Computed values

compound & symmetry & theory & real part of the dielectric constant at a wavelength of 633 nm & imaginary dielectric function ε$_{2}$(633 nm) \\
\hline
CaAu$_{2}$Ge & Pnma, orthorhombic & r2SCAN meta-GGA & 0.86 & 11 \\
ScCrZn$_{4}$ & F$\bar{4}$3m, cubic & r2SCAN meta-GGA & 1.3 & 31 \\
HfZr$_{2}$Ge$_{2}$ & P4/mbm, tetragonal & r2SCAN meta-GGA & 7.1 & 16 \\
Ni$_{2}$IrB & Cmcm, orthorhombic & r2SCAN meta-GGA & -9.9 & 25 \\
Y$_{5}$Au$_{4}$Ga & P4/mmm, tetragonal & r2SCAN meta-GGA & -3.8 & 12 \\
Rh$_{5}$CuZn$_{6}$ & Immm, orthorhombic & r2SCAN meta-GGA & -3.4 & 21 \\
SrMg$_{2}$Ag & Cmcm, orthorhombic & r2SCAN meta-GGA & -5.3 & 14 \\
Y3Ru2Ag & P4/mmm & r2SCAN meta-GGA & -1.9 & 13 \\
CaAgAuAl$_{2}$ & Imm2, orthorhombic & r2SCAN meta-GGA & -13 & 14 \\
ScPdIn & P$\bar{6}$2m, hexagonal & r2SCAN meta-GGA & -6.4 & 25 \\
VMoAl & Cmcm, orthorhombic & r2SCAN meta-GGA & 3.2 & 26 \\
Sr2PtAu3Al4 & P-4m2 & r2SCAN meta-GGA & -11 & 15 \\
La$_{2}$ZnAl & P4/mmm, tetragonal & r2SCAN meta-GGA & -2.5 & 23 \\
Y$_{2}$Au$_{6}$Si$_{3}$ & P$\bar{6}$2m, hexagonal & r2SCAN meta-GGA & -6.5 & 12 \\
Zr5Si2Te & I4/mcm & r2SCAN meta-GGA & 3.2 & 18 \\
Nb2RhPd & P4/mmm & r2SCAN meta-GGA & -14 & 31 \\